{"compound": "Ag1 In8 Mg2", "space_group": "No. 123", "method": "r2SCAN", "first-neighbor distance r(Ag–In) [Å]": 2.90, "NN In–In separation [Å]": 3.19, "first-neighbor distance r(Mg–In) [Å]": 3.21}
{"compound": "In9 La1 Y2", "space_group": "No. 123", "method": "r2SCAN", "σ_abs/V for a small spherical nanoparticle in water at λ = 400–700 nm [μm²/μm³]": 14, "σ_abs/V for a small spherical nanoparticle in water at λ = 700–1350 nm [μm²/μm³]": 3.5}